DFT results

Crystal	Space group	System	Functional	Remark	Result
gas-phase reaction Sn(NH2)3(NMe2) → Sn(NH2)3 + NMe2	-	-	r2SCAN-D4//PBE0-D3(BJ)	not checked against measurements	enthalpy of bond dissociation at 298 K 205.9 kJ mol⁻¹
borophosphosilicate glass with three B and two P to 14 Si (modelled as Si28B6P4O75)	-	one H2 molecule, at one cell's bottleneck, in a ring of 5 Si, 3 B, 2 P and 10 O atoms, centred 1.93 Å from the nearest atom of the undisturbed glass, closest contact H to O 2.23 Å	transition-state theory on r2SCAN+rVV10	not checked against measurements; the glass is a bond-switching model; uncertain by an order of magnitude or more; a real film may be far more permeable	log10 permeability coefficient (mol m⁻¹ s⁻¹ Pa⁻¹) for that cell at 25 °C, dilute gas -21.6; log10 permeability coefficient (mol m⁻¹ s⁻¹ Pa⁻¹) for that cell at 200 °C, dilute gas -18.6; log10 permeability coefficient (mol m⁻¹ s⁻¹ Pa⁻¹) for that cell at 400 °C, dilute gas -17.0; log10 permeability coefficient (mol m⁻¹ s⁻¹ Pa⁻¹) for that cell at 900 °C, dilute gas -15.4
GaP	-	missing P atom, charge -2, spin 1/2, about C2 symmetry, nucleus: P with 4 Ga at 2.36 to 2.39 Å, 6.39 Å from the atom with the most spin, mean of 2 alike	PBEsol on HSE06 geometries	this charge is never the stable one	spin density integrated over the atom's Voronoi cell 0.015 electrons
clean TiN(100) vs. a-SiO₂ with 4.1 OH/nm²	-	initial uptake of tricarbonyl(1,3-cyclohexadiene)ruthenium after the inhibitor butylphosphonic acid (100 Pa; a full layer wherever it stays), precursor pressure of 10 Pa	transition-state theory on rev-vdW-DF2//r2SCAN+rVV10 (no better than guessing on published processes)	this method missed its lab check on sticking probabilities; first steps on ideal surfaces, not a film's selectivity; one patch of a glass that a learned potential made; the slab has a lower form; this approach missed its lab check on selectivity; uptake on SiO2 is rough; uptake on TiN(100) may be too low	log₁₀ of the uptake-rate ratio of TiN(100) to SiO₂ at 150 °C -82.7; log₁₀ of the uptake-rate ratio of TiN(100) to SiO₂ at 250 °C -67.4; log₁₀ of the uptake-rate ratio of TiN(100) to SiO₂ at 350 °C -57.0
zinc-blende SiGe	F-43m	interstitial C, an ordered alloy, in the lowest form on its migration path	r2SCAN	not checked against measurements	lowest eigenvalue of the elastic dipole tensor in charge state 0 (positive for lattice expansion) -5.0 eV; middle principal value of the elastic dipole tensor P_ij at q = 0 (positive = expands the crystal) 5.0 eV; maximum eigenvalue of the elastic dipole tensor P_ij for q = 0 (positive = expansive) 15.2 eV
gas-phase ion-pair formation e⁻ + Sn(allyl)2 → Sn(allyl)⁺ + allyl⁻ + e⁻	-	-	PBE0-D3(BJ)//ωB97X-D3(BJ)	not checked against measurements	0 K thermochemical threshold energy 7.71 eV
gas-phase fragmentation of WOCl₃⁺ to O⁺ and neutral WCl₃	-	-	ωB97M-V//ωB97X-D3(BJ)	not checked against measurements	dissociation energy D_0 12.48 eV
GaN	-	Ga self-interstitial, charge state +1	r2SCAN	-	q_Bader(Ga) for one atom 0.0 Å from the defect center 0.78 e; q_Bader(N) for one atom 1.9 Å from the defect center -1.64 e; mean Bader charge on 2 N atoms at 2.1 Å from the defect centre -1.64 e; q_Bader(Ga) for one atom 2.3 Å from the defect center 1.34 e; mean Bader charge on 2 Ga atoms at 2.4 Å from the defect centre 1.57 e; mean Bader charge on 2 Ga atoms at 2.6 Å from the defect centre 1.59 e
4H-SiC	-	missing Si atom complexed with N on the C site, most stable geometry for each charge state	DD-r2SCAN	not checked against measurements	V_rel (q = -1, E_F = VBM) 0.1 Å^3; relaxation volume at charge -1, Fermi level at the bottom of the conduction band -0.3 Å^3; formation energy shift per percent of tensile biaxial (001) strain, q = -1, at E_F = E_V -4 meV/%; strain derivative of the defect formation energy for uniaxial stress along [100] (tensile strain positive), charge state -1, E_F at the VBM, minimum over defect orientations -25 meV/%; maximum strain derivative of the defect formation energy over orientations, uniaxial tension along [100], charge state -1, Fermi level at the VBM 45 meV/%
gas-phase reaction Zr(NH2)(NMe2)3 → Zr(NH2)(NMe2)2 + NMe2	-	-	a collision-limit estimate on CCSD(T)//PBE0-D3(BJ)	not checked against measurements	log10 of the upper limit to the high-pressure-limit rate constant (s⁻¹) at 200 °C -21.4; log10 of the upper limit to the high-pressure-limit rate constant (s⁻¹) at 300 °C -14.3; log10 of the upper limit to the high-pressure-limit rate constant (s⁻¹) at 400 °C -9.4
hexagonal TaN	P6̄m2, no. 187	C interstitial, another low site, C takes a site of N and pushes that atom out, C next to 1 N, host N displaced off the lattice sites, 0.61 Å from the nearest ideal N site	r2SCAN	rough, from a coarse k-mesh	defect relaxation volume 9.5 Å^3
the gas-phase dissociation AlMeBr → AlBr + CH3	-	-	ωB97M-V//ωB97X-D3(BJ)	not checked against measurements	bond dissociation energy at 0 K 1.34 eV